Computed values

We ran DFT-r2SCAN on tetragonal Cu2 Mn1 Pt1 (I4/mmm) (+3% uniaxial strain along [110]) (remark: without LO-TO splitting) and found that its highest Γ-point phonon frequency is 236 cm^-1.

When Hg3Zn2Se5 (Imm2) is calculated with r2SCAN+D4, the V/N is 26.3 Å^3/atom.

We ran PBEsol+DMFT on trigonal Mo1 Se3 Te1 Zr1 (P3m1) and found that its largest local d moment surviving at long times in the paramagnet is 0.034 μB, its max. instantaneous d moment is 1.803 μB and its quasiparticle mass renormalization is 1.024.

We ran r2SCAN+rVV10 on tetragonal As2 Cu3 Mo1 (P-4m2) and found that its density of states within about 0.2 eV of the Fermi energy is 0.293 states/eV per atom.

When rhombohedral Al1 As1 S1 Zn1 (R3m) is calculated with DFT-PBEsol (remark: without LO-TO splitting), the highest Γ-point phonon frequency is 406 cm^-1.

We ran DFT-r2SCAN on monoclinic Ba2 Ca1 Cd1 Se4 (P2/m) and found that its εs is 21.7.

We ran RS-DDH on trigonal Cd2 Mg1 S3 (P-3m1) and found that its calculated band gap is 1.99 eV.

When rhombohedral Mg3 O7 Zn4 (R3m) is calculated with r2SCAN+D3(BJ)-ATM (remark: doubtful: it includes the strain energy of another functional's geometry), the ΔEf is -2.16 eV per atom.

When tetragonal ordered SrTe0.25Se0.75 (P4/mmm) is calculated with MS-PBEl, the calculated direct band gap is 2.457 eV.

When monoclinic Nb1 Si8 Ti3 (Cm) is calculated with vdW-DF (remark: doubtful: it includes the strain energy of another functional's geometry), the excess enthalpy over a mechanical mixture of Cmcm NbSi2 and Cmcm TiSi2 is -1.106 meV/atom.

We ran SevenNet-0 (machine-learned potential) on NbTaC (P21/m) and found that its V/N is 14.2 Å^3/atom.

We ran DFT-HSE06 on ZrTiB4 (P6/mmm) (1 + 1 superlattice) and found that its calculated band gap is 0.00 eV.